Relaxed structures from a DFT study of these cases:
- interstitial N in Ta (Im-3m)
- interstitial N next to a vacancy of Ta in Ta (Im-3m)

They can include metastable forms and reference structures, such as a clean host or a free molecule. Learned potentials proposed many of the starting structures, and made any amorphous part.

A periodic cell (1 N and 216 Ta atoms), relaxed in r2SCAN:
217
Lattice="-9.9163 9.9163 9.9163 9.9163 -9.9163 9.9163 9.9163 9.9163 -9.9163" pbc="T T T"
Ta 8.272 8.272 -8.263
Ta 6.617 6.617 -6.615
Ta 9.917 6.611 -6.604
Ta 6.611 9.917 -6.604
Ta 9.876 9.876 -6.534
Ta 11.569 8.246 -4.923
Ta 8.252 8.252 -4.938
Ta 8.246 11.569 -4.923
Ta 9.913 3.301 -3.302
Ta 13.226 3.301 -3.302
Ta 6.605 6.605 -3.301
Ta 9.917 6.598 -3.296
Ta 13.222 6.598 -3.296
Ta 3.301 9.913 -3.302
Ta 6.598 9.917 -3.296
Ta 9.905 9.905 -3.273
Ta 3.301 13.226 -3.302
Ta 6.598 13.222 -3.296
Ta 11.569 1.653 -1.653
Ta 4.95 4.95 -1.653
Ta 1.653 11.569 -1.653
Ta 8.249 1.653 -1.647
Ta 14.889 1.653 -1.647
Ta 8.254 4.947 -1.648
Ta 11.569 4.947 -1.648
Ta 1.653 8.249 -1.647
Ta 11.569 8.247 -1.639
Ta 4.947 8.254 -1.648
Ta 8.255 8.255 -1.646
Ta 4.947 11.569 -1.648
Ta 8.247 11.569 -1.639
Ta 1.653 14.889 -1.647
Ta 6.584 0.005 0
Ta 9.914 0.008 0
Ta 13.224 0.008 0
Ta 16.554 0.005 0
Ta 0.078 0.078 0
Ta 3.227 0.078 0
N 1.653 1.653 0
Ta 0.078 3.227 0
Ta 3.227 3.227 0
Ta 6.584 3.3 0
Ta 9.914 3.297 0
Ta 13.224 3.297 0
Ta 0.005 6.584 0
Ta 3.3 6.584 0
Ta 6.599 6.599 0
Ta 9.909 6.596 0
Ta 13.229 6.596 0
Ta 0.008 9.914 0
Ta 3.297 9.914 0
Ta 6.596 9.909 0
Ta 9.91 9.91 0
Ta 0.008 13.224 0
Ta 3.297 13.224 0
Ta 6.596 13.229 0
Ta 0.005 16.554 0
Ta 8.254 -1.642 1.648
Ta 11.569 -1.641 1.648
Ta 14.884 -1.642 1.648
Ta 8.249 1.653 1.647
Ta 14.889 1.653 1.647
Ta 8.254 4.947 1.648
Ta 11.569 4.947 1.648
Ta 1.653 8.249 1.647
Ta 11.569 8.247 1.639
Ta -1.642 8.254 1.648
Ta 4.947 8.254 1.648
Ta 8.255 8.255 1.646
Ta -1.641 11.569 1.648
Ta 4.947 11.569 1.648
Ta 8.247 11.569 1.639
Ta -1.642 14.884 1.648
Ta 1.653 14.889 1.647
Ta 1.653 -1.647 1.68
Ta 4.95 -1.645 1.653
Ta -1.647 1.653 1.68
Ta 4.952 1.653 1.68
Ta 11.569 1.653 1.653
Ta -1.645 4.95 1.653
Ta 1.653 4.952 1.68
Ta 4.95 4.95 1.653
Ta 1.653 11.569 1.653
Ta 1.653 1.653 2.022
Ta 3.305 -3.306 3.313
Ta 6.605 -3.3 3.301
Ta 9.917 -3.292 3.296
Ta 13.222 -3.292 3.296
Ta 6.611 0.001 3.313
Ta 9.913 0.005 3.302
Ta 13.226 0.005 3.302
Ta -3.306 3.305 3.313
Ta 6.611 3.305 3.313
Ta 9.913 3.301 3.302
Ta 13.226 3.301 3.302
Ta -3.3 6.605 3.301
Ta 0.001 6.611 3.313
Ta 3.305 6.611 3.313
Ta 6.605 6.605 3.301
Ta 9.917 6.598 3.296
Ta 13.222 6.598 3.296
Ta -3.292 9.917 3.296
Ta 0.005 9.913 3.302
Ta 3.301 9.913 3.302
Ta 6.598 9.917 3.296
Ta 9.905 9.905 3.273
Ta -3.292 13.222 3.296
Ta 0.005 13.226 3.302
Ta 3.301 13.226 3.302
Ta 6.598 13.222 3.296
Ta 3.346 -0.04 3.382
Ta -0.04 3.346 3.382
Ta 3.346 3.346 3.382
Ta 11.569 8.246 4.923
Ta 8.252 8.252 4.938
Ta 8.246 11.569 4.923
Ta 4.969 -1.664 4.979
Ta 8.266 -1.65 4.958
Ta 11.569 -1.646 4.954
Ta 14.872 -1.65 4.958
Ta 1.653 1.653 5.025
Ta 4.975 1.653 4.994
Ta 8.27 1.653 4.962
Ta 11.569 1.653 4.958
Ta 14.868 1.653 4.962
Ta -1.664 4.969 4.979
Ta 1.653 4.975 4.994
Ta 4.969 4.969 4.979
Ta 8.266 4.955 4.958
Ta 11.569 4.951 4.954
Ta 14.872 4.955 4.958
Ta -1.65 8.266 4.958
Ta 1.653 8.27 4.962
Ta 4.955 8.266 4.958
Ta -1.646 11.569 4.954
Ta 1.653 11.569 4.958
Ta 4.951 11.569 4.954
Ta -1.65 14.872 4.958
Ta 1.653 14.868 4.962
Ta 4.955 14.872 4.958
Ta 9.876 9.876 6.534
Ta 6.617 -3.311 6.615
Ta 9.917 -3.305 6.604
Ta 13.221 -3.305 6.604
Ta 3.317 -0.012 6.644
Ta 6.624 0 6.62
Ta 9.921 -0.004 6.614
Ta -0.012 3.317 6.644
Ta 3.317 3.317 6.644
Ta 6.624 3.305 6.62
Ta 9.921 3.309 6.614
Ta -3.311 6.617 6.615
Ta 0 6.624 6.62
Ta 3.305 6.624 6.62
Ta 6.617 6.617 6.615
Ta 9.917 6.611 6.604
Ta -3.305 9.917 6.604
Ta -0.004 9.921 6.614
Ta 3.309 9.921 6.614
Ta 6.611 9.917 6.604
Ta -3.305 13.221 6.604
Ta 11.569 -4.964 8.236
Ta -4.964 11.569 8.236
Ta 4.968 -4.969 8.268
Ta 8.272 -4.966 8.263
Ta 4.967 -1.662 8.27
Ta 8.275 -1.663 8.268
Ta 1.653 1.653 8.272
Ta 4.975 1.653 8.277
Ta 8.275 1.653 8.268
Ta -4.969 4.968 8.268
Ta -1.662 4.967 8.27
Ta 1.653 4.975 8.277
Ta 4.967 4.967 8.27
Ta 8.275 4.968 8.268
Ta -4.966 8.272 8.263
Ta -1.663 8.275 8.268
Ta 1.653 8.275 8.268
Ta 4.968 8.275 8.268
Ta 8.272 8.272 8.263
Ta 6.638 -6.616 9.916
Ta 6.623 -3.317 9.916
Ta 3.311 -0.006 9.916
Ta 6.626 -0.007 9.916
Ta -0.006 3.311 9.916
Ta 3.311 3.311 9.916
Ta 6.626 3.312 9.916
Ta -6.616 6.638 9.916
Ta -3.317 6.623 9.916
Ta -0.007 6.626 9.916
Ta 3.312 6.626 9.916
Ta 6.623 6.623 9.916
Ta 4.968 -4.969 11.565
Ta 4.967 -1.662 11.563
Ta 1.653 1.653 11.561
Ta 4.975 1.653 11.556
Ta -4.969 4.968 11.565
Ta -1.662 4.967 11.563
Ta 1.653 4.975 11.556
Ta 4.967 4.967 11.563
Ta 3.317 -0.012 13.189
Ta -0.012 3.317 13.189
Ta 3.317 3.317 13.189
Ta 1.653 1.653 14.807
Ta 4.975 1.653 14.839
Ta 1.653 4.975 14.839
Ta 4.969 -1.664 14.854
Ta -1.664 4.969 14.854
Ta 4.969 4.969 14.854
Ta 3.305 -3.306 16.52
Ta 3.346 -0.04 16.45
Ta -3.306 3.305 16.52
Ta -0.04 3.346 16.45
Ta 3.346 3.346 16.45
Ta 1.653 1.653 17.81
Ta 1.653 -1.647 18.152
Ta -1.647 1.653 18.152

A periodic cell (1 N and 215 Ta atoms), relaxed in r2SCAN:
216
Lattice="-9.9163 9.9163 9.9163 9.9163 -9.9163 9.9163 9.9163 9.9163 -9.9163" pbc="T T T"
Ta 6.642 9.898 -6.642
Ta 6.621 13.2 -6.621
Ta 9.916 9.906 -6.55
Ta 8.257 8.248 -4.969
Ta 11.576 8.248 -4.969
Ta 4.969 8.261 -4.969
Ta 4.973 11.559 -4.973
Ta 8.259 11.568 -4.975
Ta 4.958 14.868 -4.958
Ta 6.601 3.299 -3.301
Ta 9.916 3.305 -3.304
Ta 13.231 3.299 -3.301
Ta 3.317 6.616 -3.317
Ta 6.615 6.608 -3.309
Ta 9.916 6.612 -3.31
Ta 13.218 6.608 -3.309
Ta 3.313 9.918 -3.313
Ta 6.622 9.915 -3.316
Ta 3.309 13.219 -3.309
Ta 3.289 16.529 -3.289
Ta 8.269 1.653 -1.65
Ta 11.563 1.653 -1.65
Ta 1.698 5.006 -1.698
Ta 4.958 4.952 -1.653
Ta 8.26 4.954 -1.654
Ta 11.573 4.954 -1.654
Ta 14.875 4.952 -1.653
Ta 1.664 8.285 -1.664
Ta 4.968 8.264 -1.656
Ta 8.266 8.264 -1.651
Ta 11.567 8.264 -1.651
Ta 1.658 11.56 -1.658
Ta 4.966 11.571 -1.66
Ta 1.662 14.861 -1.662
Ta 4.953 14.876 -1.651
Ta 1.589 18.211 -1.589
Ta 1.497 1.575 -1.497
Ta 6.602 0.002 0
Ta 9.916 -0.001 0
Ta 13.23 0.002 0
N 0 1.585 0
Ta 3.29 3.307 0
Ta 6.601 3.296 0
Ta 9.916 3.31 0
Ta 13.232 3.296 0
Ta 0 3.7 0
Ta 0 6.649 0
Ta 3.322 6.629 0
Ta 6.616 6.611 0
Ta 9.916 6.606 0
Ta 13.217 6.611 0
Ta 0 9.917 0
Ta 3.321 9.922 0
Ta 6.613 9.918 0
Ta 0 13.204 0
Ta 3.308 13.216 0
Ta 0 16.428 0
Ta 3.283 16.537 0
Ta -1.497 1.575 1.497
Ta 1.497 1.575 1.497
Ta -1.589 18.211 1.589
Ta 1.589 18.211 1.589
Ta 4.941 1.652 1.657
Ta 8.269 1.653 1.65
Ta 11.563 1.653 1.65
Ta 14.891 1.652 1.657
Ta -1.698 5.006 1.698
Ta 1.698 5.006 1.698
Ta 4.958 4.952 1.653
Ta 8.26 4.954 1.654
Ta 11.573 4.954 1.654
Ta 14.875 4.952 1.653
Ta -1.664 8.285 1.664
Ta 1.664 8.285 1.664
Ta 4.968 8.264 1.656
Ta 8.266 8.264 1.651
Ta 11.567 8.264 1.651
Ta -1.658 11.56 1.658
Ta 1.658 11.56 1.658
Ta 4.966 11.571 1.66
Ta -1.662 14.861 1.662
Ta 1.662 14.861 1.662
Ta 4.953 14.876 1.651
Ta 3.275 -0.019 3.275
Ta 6.6 -0.002 3.294
Ta 9.916 0.001 3.304
Ta 13.232 -0.002 3.294
Ta 0 3.307 3.29
Ta 3.295 3.283 3.295
Ta 6.601 3.299 3.301
Ta 9.916 3.305 3.304
Ta 13.231 3.299 3.301
Ta -3.317 6.616 3.317
Ta 0 6.629 3.322
Ta 3.317 6.616 3.317
Ta 6.615 6.608 3.309
Ta 9.916 6.612 3.31
Ta 13.218 6.608 3.309
Ta -3.313 9.918 3.313
Ta 0 9.922 3.321
Ta 3.313 9.918 3.313
Ta 6.622 9.915 3.316
Ta -3.309 13.219 3.309
Ta 0 13.216 3.308
Ta 3.309 13.219 3.309
Ta -3.289 16.529 3.289
Ta 0 16.537 3.283
Ta 3.289 16.529 3.289
Ta 4.947 -1.655 4.947
Ta 8.26 -1.652 4.948
Ta 11.572 -1.652 4.948
Ta 4.943 1.643 4.943
Ta 1.657 1.652 4.941
Ta 8.257 1.655 4.95
Ta 11.576 1.655 4.95
Ta -1.653 4.952 4.958
Ta 1.653 4.952 4.958
Ta 4.958 4.952 4.958
Ta 8.265 4.959 4.963
Ta 11.567 4.959 4.963
Ta 8.257 8.248 4.969
Ta 11.576 8.248 4.969
Ta -4.969 8.261 4.969
Ta -1.656 8.264 4.968
Ta 1.656 8.264 4.968
Ta 4.969 8.261 4.969
Ta -4.973 11.559 4.973
Ta -1.66 11.571 4.966
Ta 1.66 11.571 4.966
Ta 4.973 11.559 4.973
Ta 8.259 11.568 4.975
Ta -4.958 14.868 4.958
Ta -1.651 14.876 4.953
Ta 1.651 14.876 4.953
Ta 4.958 14.868 4.958
Ta 9.916 9.906 6.55
Ta 9.916 -6.609 6.627
Ta 6.599 -3.3 6.599
Ta 9.916 -3.287 6.594
Ta 0 0.002 6.602
Ta 3.294 -0.002 6.6
Ta 6.604 0.002 6.604
Ta 9.916 0.005 6.595
Ta -3.301 3.299 6.601
Ta 0 3.296 6.601
Ta 3.301 3.299 6.601
Ta 6.607 3.303 6.607
Ta 9.916 3.3 6.609
Ta -3.309 6.608 6.615
Ta 0 6.611 6.616
Ta 3.309 6.608 6.615
Ta 6.627 6.613 6.627
Ta 9.916 6.621 6.633
Ta -6.642 9.898 6.642
Ta -3.316 9.915 6.622
Ta 0 9.918 6.613
Ta 3.316 9.915 6.622
Ta 6.642 9.898 6.642
Ta -6.621 13.2 6.621
Ta 6.621 13.2 6.621
Ta 8.218 -4.91 8.218
Ta 4.948 -1.652 8.26
Ta 8.252 -1.631 8.252
Ta 8.258 1.644 8.258
Ta -1.65 1.653 8.269
Ta 1.65 1.653 8.269
Ta 4.95 1.655 8.257
Ta 8.254 4.945 8.254
Ta -1.654 4.954 8.26
Ta 1.654 4.954 8.26
Ta 4.963 4.959 8.265
Ta -4.969 8.248 8.257
Ta 4.969 8.248 8.257
Ta -1.651 8.264 8.266
Ta 1.651 8.264 8.266
Ta 8.328 8.294 8.328
Ta -4.975 11.568 8.259
Ta 4.975 11.568 8.259
Ta 8.419 -8.341 8.419
Ta 6.627 -6.609 9.916
Ta 6.594 -3.287 9.916
Ta 0 -0.001 9.916
Ta 3.304 0.001 9.916
Ta 6.595 0.005 9.916
Ta -3.304 3.305 9.916
Ta 0 3.31 9.916
Ta 3.304 3.305 9.916
Ta 6.609 3.3 9.916
Ta -3.31 6.612 9.916
Ta 0 6.606 9.916
Ta 3.31 6.612 9.916
Ta 6.633 6.621 9.916
Ta -6.55 9.906 9.916
Ta 6.55 9.906 9.916
Ta 4.948 -1.652 11.572
Ta -1.65 1.653 11.563
Ta 1.65 1.653 11.563
Ta 4.95 1.655 11.576
Ta -1.654 4.954 11.573
Ta 1.654 4.954 11.573
Ta 4.963 4.959 11.567
Ta -4.969 8.248 11.576
Ta 4.969 8.248 11.576
Ta -1.651 8.264 11.567
Ta 1.651 8.264 11.567
Ta 0 0.002 13.23
Ta 3.294 -0.002 13.232
Ta -3.301 3.299 13.231
Ta 0 3.296 13.232
Ta 3.301 3.299 13.231
Ta -3.309 6.608 13.218
Ta 0 6.611 13.217
Ta 3.309 6.608 13.218
Ta 1.657 1.652 14.891
Ta -1.653 4.952 14.875
Ta 1.653 4.952 14.875
